Simulation summary

crystal	case	theory	remark	result
CH3OH* dissociation to CH2OH* and H* on the Ru(0001) surface with 1.9 preadsorbed EtCp ligands per nm²	A = 1.59 nm²	harmonic transition-state theory on RPBE//rev-vdW-DF2	-	200 °C forward rate constant, log10(k/s⁻¹) -0.7; 300 °C forward rate constant, log10(k/s⁻¹) 1.4; 400 °C forward rate constant, log10(k/s⁻¹) 2.8; log10 of the site-normalized backward rate constant in s⁻¹ at unit coverages, 300 °C 5.1
reaction TiCpCl* → Ti(Cp)* + Cl* on Si-terminated C49-TiSi2(021) (axes a < c < b)	-	harmonic transition-state theory on r2SCAN+rVV10//rev-vdW-DF2	the same calculation in rev-vdW-DF2 missed its lab check on barriers; the surface itself rearranges; the saddle has no imaginary mode on a rigid slab; the barrier may be far too high, as the path may not begin at the reactant's lowest pose	200 °C forward rate constant, log10(k/s⁻¹) 5.6; 300 °C forward rate constant, log10(k/s⁻¹) 6.9; 400 °C forward rate constant, log10(k/s⁻¹) 7.8
the reaction CH3CCH* → CH2CCH* + H* on Si-terminated TaSi2(10-12)	-	harmonic transition-state theory on rev-vdW-DF2	this method missed its lab check on barriers	200 °C forward rate constant, log10(k/s⁻¹) 7.1; 300 °C forward rate constant, log10(k/s⁻¹) 8.1; 400 °C forward rate constant, log10(k/s⁻¹) 8.7; log₁₀ of the surface reaction probability per collision from the gas phase at 300 °C 0.0
reaction Al(C2H5)2(acac)* → Al(C2H5)2* + acac* on Al-terminated RuAl(100)	acac: acetylacetonate	harmonic transition-state theory on optB88-vdW//rev-vdW-DF2	the same calculation in rev-vdW-DF2 missed its lab check on barriers; only an estimate, as no saddle converged	200 °C forward rate constant, log10(k/s⁻¹) -5.3; 300 °C forward rate constant, log10(k/s⁻¹) -1.9; 400 °C forward rate constant, log10(k/s⁻¹) 0.5; log10 of the site-normalized backward rate constant in s⁻¹ at unit coverages, 300 °C 11.3; log₁₀ of the surface reaction probability per collision from the gas phase at 300 °C 0.0
CHNH(a) → CNH(a) + H(a) on RhAl(110)-Al/Rh	-	harmonic transition-state theory on optB88-vdW//rev-vdW-DF2	the same calculation in rev-vdW-DF2 missed its lab check on barriers	200 °C forward rate constant, log10(k/s⁻¹) 1.8; 300 °C forward rate constant, log10(k/s⁻¹) 3.9; 400 °C forward rate constant, log10(k/s⁻¹) 5.3; log10 of the site-normalized backward rate constant in s⁻¹ at unit coverages, 300 °C 1.0
BH2OH(ads) → BH2(ads) + OH(ads) on Mo(111)	-	harmonic transition-state theory on rev-vdW-DF2	this method missed its lab check on barriers	200 °C forward rate constant, log10(k/s⁻¹) 9.9; 300 °C forward rate constant, log10(k/s⁻¹) 10.5; 400 °C forward rate constant, log10(k/s⁻¹) 10.9; log10 of the site-normalized backward rate constant in s⁻¹ at unit coverages, 300 °C 5.9; log₁₀ of the surface reaction probability per collision from the gas phase at 300 °C 0.0
CH3* → CH2* + H* on the Si-terminated NbSi2(10-12) surface	-	harmonic transition-state theory on optB88-vdW//rev-vdW-DF2	the same calculation in rev-vdW-DF2 missed its lab check on barriers; the barrier may be too low, as DFT didn't follow the whole path	200 °C forward rate constant, log10(k/s⁻¹) 4.1; 300 °C forward rate constant, log10(k/s⁻¹) 5.6; 400 °C forward rate constant, log10(k/s⁻¹) 6.7; log10 of the site-normalized backward rate constant in s⁻¹ at unit coverages, 300 °C 6.0
loss of one H atom from adsorbed CH3NCH2 to the surface, forming CH2NCH2* and H*, on Si-terminated WSi2(112) in the tetragonal phase	-	harmonic transition-state theory on r2SCAN+rVV10//rev-vdW-DF2	the same calculation in rev-vdW-DF2 missed its lab check on barriers; the surface itself rearranges	200 °C forward rate constant, log10(k/s⁻¹) 6.8; 300 °C forward rate constant, log10(k/s⁻¹) 7.8; 400 °C forward rate constant, log10(k/s⁻¹) 8.5
SiClF2(a) → SiF2(a) + Cl(a) on NiSi(111)-Ni/Si	-	harmonic transition-state theory on rev-vdW-DF2	this method missed its lab check on barriers	200 °C forward rate constant, log10(k/s⁻¹) 10.2; 300 °C forward rate constant, log10(k/s⁻¹) 10.7; 400 °C forward rate constant, log10(k/s⁻¹) 11.0; log10 of the site-normalized backward rate constant in s⁻¹ at unit coverages, 300 °C 6.5
surface step BHOC(CF3)(CHC(CF3)(O))* → BOC(CF3)(CHC(CF3)(O))* + H* on the Ir(211) surface	-	harmonic transition-state theory on rev-vdW-DF2	this method missed its lab check on barriers	200 °C forward rate constant, log10(k/s⁻¹) 8.2; 300 °C forward rate constant, log10(k/s⁻¹) 9.1; 400 °C forward rate constant, log10(k/s⁻¹) 9.8; log10 of the site-normalized backward rate constant in s⁻¹ at unit coverages, 300 °C -1.4
the reaction AlBrCl2* → AlCl2* + Br* on Al/Sc-terminated Al3Sc(111)	-	harmonic transition-state theory on optB88-vdW//rev-vdW-DF2	the same calculation in rev-vdW-DF2 missed its lab check on barriers	200 °C forward rate constant, log10(k/s⁻¹) 11.6; 300 °C forward rate constant, log10(k/s⁻¹) 11.7; 400 °C forward rate constant, log10(k/s⁻¹) 11.9; log10 of the site-normalized backward rate constant in s⁻¹ at unit coverages, 300 °C 10.0; log₁₀ of the surface reaction probability per collision from the gas phase at 300 °C 0.0
the reaction Al(CH3CH(CH3)O)(N(CH3)2)* → Al(CH3CH(CH3)O)* + N(CH3)2* on Al-terminated γ-TiAl(110)	-	harmonic transition-state theory on RPBE//rev-vdW-DF2	-	200 °C forward rate constant, log10(k/s⁻¹) 5.4; 300 °C forward rate constant, log10(k/s⁻¹) 6.9; 400 °C forward rate constant, log10(k/s⁻¹) 8.0; log10 of the site-normalized backward rate constant in s⁻¹ at unit coverages, 300 °C 9.8
the reaction CH3Br* → CH3* + Br* on Si-terminated TiSi(210) (axes b < c < a)	-	harmonic transition-state theory on RPBE//rev-vdW-DF2	-	200 °C forward rate constant, log10(k/s⁻¹) 2.8; 300 °C forward rate constant, log10(k/s⁻¹) 4.5; 400 °C forward rate constant, log10(k/s⁻¹) 5.7; log10 of the site-normalized backward rate constant in s⁻¹ at unit coverages, 300 °C -2.4; log₁₀ of the surface reaction probability per collision from the gas phase at 300 °C -9.2
the reaction CFO* → CF* + O* on W(110)	-	harmonic transition-state theory on r2SCAN+rVV10//rev-vdW-DF2	the same calculation in rev-vdW-DF2 missed its lab check on barriers	200 °C forward rate constant, log10(k/s⁻¹) 10.7; 300 °C forward rate constant, log10(k/s⁻¹) 11.2; 400 °C forward rate constant, log10(k/s⁻¹) 11.5; log10 of the site-normalized backward rate constant in s⁻¹ at unit coverages, 300 °C -5.7
bond scission of adsorbed Ta(CH3O)3 that gives Ta(CH3O)2* and CH3O* on the Al-terminated (110) surface of Al3Ta	-	harmonic transition-state theory on optB88-vdW//rev-vdW-DF2	the same calculation in rev-vdW-DF2 missed its lab check on barriers	200 °C forward rate constant, log10(k/s⁻¹) 5.9; 300 °C forward rate constant, log10(k/s⁻¹) 7.2; 400 °C forward rate constant, log10(k/s⁻¹) 8.1; log10 of the site-normalized backward rate constant in s⁻¹ at unit coverages, 300 °C 9.1
AlH(CH3)Cl* → AlH(CH3)* + Cl* on the Al-terminated Al3Ti(110) surface	-	harmonic transition-state theory on RPBE//rev-vdW-DF2	-	200 °C forward rate constant, log10(k/s⁻¹) 10.7; 300 °C forward rate constant, log10(k/s⁻¹) 11.1; 400 °C forward rate constant, log10(k/s⁻¹) 11.4; log10 of the site-normalized backward rate constant in s⁻¹ at unit coverages, 300 °C 12.0; log₁₀ of the surface reaction probability per collision from the gas phase at 300 °C 0.0
reaction Rh(CH2CHCH2)* → Rh* + CH2CHCH2* on Si-terminated MnP-type RhSi(011) (axes b < a < c)	-	harmonic transition-state theory on RPBE//rev-vdW-DF2	no saddle was found on the path	200 °C forward rate constant, log10(k/s⁻¹) 0.3; 300 °C forward rate constant, log10(k/s⁻¹) 2.5; 400 °C forward rate constant, log10(k/s⁻¹) 4.1; log10 of the site-normalized backward rate constant in s⁻¹ at unit coverages, 300 °C 9.4
the reaction CH2OH* → CH2* + OH* on N-terminated ε-TaN(10-11)	-	harmonic transition-state theory on rev-vdW-DF2	this method missed its lab check on barriers	200 °C forward rate constant, log10(k/s⁻¹) 9.4; 300 °C forward rate constant, log10(k/s⁻¹) 10.0; 400 °C forward rate constant, log10(k/s⁻¹) 10.5; log10 of the site-normalized backward rate constant in s⁻¹ at unit coverages, 300 °C -9.5
elementary step HCHO* → HCO* + H* on Si-terminated MoSi2(10-11) (hexagonal phase)	-	harmonic transition-state theory on RPBE//rev-vdW-DF2	-	200 °C forward rate constant, log10(k/s⁻¹) 1.8; 300 °C forward rate constant, log10(k/s⁻¹) 3.7; 400 °C forward rate constant, log10(k/s⁻¹) 5.1; log10 of the site-normalized backward rate constant in s⁻¹ at unit coverages, 300 °C 7.2; log₁₀ of the surface reaction probability per collision from the gas phase at 300 °C -2.5
CHNC* decomposition to CH* + CN* on an Ni-terminated δ-Ni2Si(100) slab with axes labelled so that b < a < c	-	harmonic transition-state theory on rev-vdW-DF2	this method missed its lab check on barriers	200 °C forward rate constant, log10(k/s⁻¹) 5.5; 300 °C forward rate constant, log10(k/s⁻¹) 6.9; 400 °C forward rate constant, log10(k/s⁻¹) 7.8; log10 of the site-normalized backward rate constant in s⁻¹ at unit coverages, 300 °C 2.0
reaction Al(acac)Cl2* → Al(acac)Cl* + Cl* on Al-terminated θ-CuAl2(001)	acac: acetylacetonate	harmonic transition-state theory on rev-vdW-DF2	this method missed its lab check on barriers; an adsorbate has partly split	200 °C forward rate constant, log10(k/s⁻¹) 9.7; 300 °C forward rate constant, log10(k/s⁻¹) 10.2; 400 °C forward rate constant, log10(k/s⁻¹) 10.6
CH3C(CH3)(O)NC(CH3)N(ads) → CH3C(CH3)O(ads) + CH3C(N)N(ads) on Cu(111)	-	harmonic transition-state theory on rev-vdW-DF2	this method missed its lab check on barriers	200 °C forward rate constant, log10(k/s⁻¹) 3.8; 300 °C forward rate constant, log10(k/s⁻¹) 5.5; 400 °C forward rate constant, log10(k/s⁻¹) 6.8; log10 of the site-normalized backward rate constant in s⁻¹ at unit coverages, 300 °C 10.8
reaction Co(EtCp)2* + O* → Co(cyclo[C(CHCH3)CHCHCHCH])(EtCp)* + OH* on Co(0001)	-	harmonic transition-state theory on rev-vdW-DF2	this method missed its lab check on barriers; no saddle, and the path may rise further	common logarithm of the rate constant of the forward reaction in s⁻¹ per site, at 200 °C and unit coverages 3.3; common logarithm of the rate constant of the forward reaction in s⁻¹ per site, at 300 °C and unit coverages 5.0; common logarithm of the rate constant of the forward reaction in s⁻¹ per site, at 400 °C and unit coverages 6.1; log10 of the site-normalized backward rate constant in s⁻¹ at unit coverages, 300 °C 0.3
the reaction C2H5* → C2H4* + H* on Si-terminated PtSi(011) (axes b < a < c)	-	harmonic transition-state theory on rev-vdW-DF2	this method missed its lab check on barriers	200 °C forward rate constant, log10(k/s⁻¹) -2.1; 300 °C forward rate constant, log10(k/s⁻¹) 0.5; 400 °C forward rate constant, log10(k/s⁻¹) 2.4; log10 of the site-normalized backward rate constant in s⁻¹ at unit coverages, 300 °C -0.4